Crystal	Space group	Method	Result
W4Cu	I4/mmm	DFT (r2SCAN)	volume 15.1 Å³/atom
potassium thallium sulfide KTlS	P3m1, trigonal	mBJ	hole mass (harmonic mean over directions) 1.615 m_e